Computed values

| Compound | System | Theory | Mean atomic charge of In from Bader analysis [e] | Mean atomic charge of Zn from Bader analysis [e] | Mean atomic charge of O from Bader analysis [e] |
|---|---|---|---|---|---|
| rocksalt-structured ZnO with substitutional In (8.33% of cation sites) and charge-compensating cation vacancies (4.17% of cation sites) | zero pressure, one Zn42In4O48 SQS | r²SCAN+rVV10 | 1.93 | 1.33 | -1.33 |